Simulation summary

1. low-density a-InGaZnO4 (ρ = 5.53 g/cm³), O atom (bonded to 1 Ga and 2 Zn; 3.13 Å from the defect) at interstitial H (charge -1; as a hydroxyl; nearest metals Zn at 2.5 Å, Zn at 2.5 Å, Zn at 2.7 Å, Zn at 3.2 Å and Zn at 3.6 Å): HSE06 on r2SCAN geometries (remark: such values missed their lab check; a learned potential made the glass; it may ionize in a larger cell; metals trap two of the electrons, and in HSE06 such forms are almost never as stable as charge +1; includes a lasting rearrangement of the glass) C_Q(¹⁷O) 5.10 MHz